Simulation summary

Within HSE06 + spin-orbit coupling, Ge/GaP₁₋ₓSbₓ (x = 0.4375), coherently strained to (110)-oriented GaAs is found to have a valence band offset (Ge relative to GaP₀.₅₆₂₅Sb₀.₄₃₇₅) of 0.276 eV, a theoretical band gap Eg of Ge of 0.711 eV and a theoretical band gap Eg of GaP₀.₅₆₂₅Sb₀.₄₃₇₅ of 1.21 eV.
Ge/GaAs0.375P0.625 on Ge(110) was studied in HSE06 + spin-orbit coupling, where its valence band offset (Ge relative to GaAs₀.₃₇₅P₀.₆₂₅) equals 0.757 eV, its theoretical band gap Eg of Ge equals 0.716 eV and its theoretical band gap Eg of GaAs₀.₃₇₅P₀.₆₂₅ equals 1.69 eV.
Within a dielectric-dependent hybrid + spin-orbit coupling, YGaO₃/CaₓPb₁₋ₓTiO₃ (x = 0.5), coherently strained to (001)-oriented YGaO₃ is found to have a valence band offset (YGaO₃ relative to Ca₀.₅Pb₀.₅TiO₃) of -1.98 eV, a theoretical band gap Eg of YGaO₃ of 6.49 eV and a theoretical band gap Eg of Ca₀.₅Pb₀.₅TiO₃ of 2.07 eV.
Within a dielectric-dependent hybrid + spin-orbit coupling, LaScO3/PbZr0.25Ti0.75O3 on BiScO3(001) is found to have a valence band offset (LaScO₃ relative to PbZr₀.₂₅Ti₀.₇₅O₃) of -1.01 eV, a theoretical band gap Eg of LaScO₃ of 6.18 eV and a theoretical band gap Eg of PbZr₀.₂₅Ti₀.₇₅O₃ of 2.49 eV.
Within a dielectric-dependent hybrid + spin-orbit coupling, SrSnO₃/NaₓAg₁₋ₓTaO₃ (x = 0.5), coherently strained to (001)-oriented AgTaO₃ is found to have a valence band offset (SrSnO₃ relative to Na₀.₅Ag₀.₅TaO₃) of -1.10 eV, a theoretical band gap Eg of SrSnO₃ of 4.67 eV and a theoretical band gap Eg of Na₀.₅Ag₀.₅TaO₃ of 3.53 eV.
AgTaO3/PbGeO3 on PbGeO3(001) was studied in a dielectric-dependent hybrid + spin-orbit coupling, where its valence band offset (AgTaO₃ relative to PbGeO₃) equals 0.0387 eV, its theoretical band gap Eg of AgTaO₃ equals 2.99 eV and its theoretical band gap Eg of PbGeO₃ equals 0.824 eV.
Within a dielectric-dependent hybrid + spin-orbit coupling, SrZrO₃/KₓNa₁₋ₓSbO₃ (x = 0.5), coherently strained to (001)-oriented KTaO₃ is found to have a valence band offset (SrZrO₃ relative to K₀.₅Na₀.₅SbO₃) of 0.0553 eV, a theoretical band gap Eg of SrZrO₃ of 5.90 eV and a theoretical band gap Eg of K₀.₅Na₀.₅SbO₃ of 1.95 eV.
β-(AlₓIn₁₋ₓ)₂O₃ (x = 0.75)/β-AlInₓGa₁₋ₓO₃ (x = 0.5), coherently strained to (010)-oriented β-AlIn₀.₅Ga₀.₅O₃ was studied in a dielectric-dependent hybrid + spin-orbit coupling (remark: this method failed a lab check: barrier for holes), where its valence band offset (β-Al₁.₅In₀.₅O₃ relative to β-AlIn₀.₅Ga₀.₅O₃) equals -0.160 eV.